At the PBE0-D3(BJ)//ωB97X-D3(BJ) level, the product complex of the gas-phase protolysis Ru(CH2CHCH2)2(cod) + HI → Ru(CH2CHCH2)(cod)I + CH3CHCH2 (singlet; cod: 1,5-cyclooctadiene) (remark: not checked against measurements) shows a ΔH(298 K) relative to separated reactants of -87.1 kJ/mol. According to PBE0-D3(BJ)//ωB97X-D3(BJ), the reactant complex of the gas-phase ligand exchange Ni(acac)2 + SiH(CH3)3 → NiH(acac) + Si(CH3)3(OC(CH3)(CHC(CH3)(O))) (triplet; acac: acetylacetonate) (remark: not checked against measurements; a ground state's spin is unsure) has a ΔH(298 K) relative to separated reactants of -27.7 kJ/mol. According to PBE0-D3(BJ)//ωB97X-D3(BJ), the pre-reactive complex for gas-phase oxygen atom transfer, Ru(CH2CHCHCH2)(CO)2 + N2O -> RuO(CH2CHCHCH2)(CO)2 + N2 (S = 0) (remark: not checked against measurements) has a ΔH(298 K) relative to separated reactants of -22.8 kJ/mol. At the PBE0-D3(BJ)//ωB97X-D3(BJ) level, the product complex of the gas-phase ligand exchange SiF4 + Al(N(CH3)2)3 → SiF3N(CH3)2 + Al(N(CH3)2)2F (S = 0) (remark: not checked against measurements) shows a ΔH(298 K) relative to separated reactants of -150.3 kJ/mol.